Computed values

DD-PBE0 on HSE06 geometries gives aluminum at the silicon position paired with oxygen at the carbon position (AlSi–OC) in 4H-silicon carbide (4H polytype, charge 0, spin 1/2, on the hexagonal site of C and the quasi-cubic site of Si, about C1 symmetry, nucleus: Si with 3 C at 1.85 to 1.86 Å, with the most spin) (remark: the isotropic part lacks core polarization) a ²⁹Si Fermi contact term of -329 MHz and an A_dip(²⁹Si) (A∥ = A_iso + 2A_dip) of -61.6 MHz.